DFT results

With RPBE on rescaled r2SCAN geometries, we obtain for a free-standing (10$\bar{1}$0) nanofilm (thickness 1.9 nm) of Pt$_2$Al$_3$ [No. 164] (16 atomic layers, both faces Al-terminated, 300 K, current along [0001]) (remark: not checked against measurements) a ballistic conductance per width G/W at -0.2 eV relative to the Fermi level of 7.73 G₀/nm, a ballistic conductance per width G/W at -0.1 eV relative to the Fermi level of 6.71 G₀/nm, a ballistic conductance per width G/W at +0.1 eV relative to the Fermi level of 5.80 G₀/nm and a ballistic conductance per width G/W at +0.2 eV relative to the Fermi level of 5.88 G₀/nm.

Calculations on a free-standing (0001) nanofilm (thickness 3.92 nm) of tantalum heminitride [No. 164] (24 atomic layers, both faces Ta-terminated and cut 1.26 Å above the next N layer, 300 K, current along [11-20]) with RPBE on rescaled r2SCAN geometries (remark: not checked against measurements) yield a ballistic conductance divided by width (G$_b$/W) of 26.1 G₀/nm, a ballistic conductance normalised to cross-sectional area of 0.512 ×10¹⁵ S/m², a per-area ballistic conductance ratio (G/A)/(G/A)_bulk of 0.753 and a conductivity relative to bulk at the same constant relaxation time of 0.599.

Calculations on a free-standing 0.93 nm thick (010) film of RhSi [Pnma] (6 atomic layers, 300 K, current along [001]) with RPBE on rescaled r2SCAN geometries (remark: not checked against measurements) yield a ballistic conductance divided by width (G$_b$/W) of 2.27 G₀/nm, a ballistic conductance normalised to cross-sectional area of 0.187 ×10¹⁵ S/m², a per-area ballistic conductance ratio (G/A)/(G/A)_bulk of 0.824 and a conductivity relative to bulk at the same constant relaxation time of 0.434.

With PBEsol + non-self-consistent spin-orbit coupling on rescaled r2SCAN geometries, we obtain for a free-standing 3.02 nm thick (0001) film of MoP [P-6m2] (19 atomic layers, both faces Mo-terminated, with 5.5 N atoms/nm² adsorbed in an ordered layer on the top face, 300 K, current along [11-20]) (remark: not checked against measurements) a ballistic conductance divided by width (G$_b$/W) of 19.9 G₀/nm, a ballistic conductance normalised to cross-sectional area of 0.515 ×10¹⁵ S/m², a per-area ballistic conductance ratio (G/A)/(G/A)_bulk of 0.820, a conductivity relative to bulk at the same constant relaxation time of 0.527 and a ballistic conductance normalised by that of the bare film for the same transport direction of 0.835.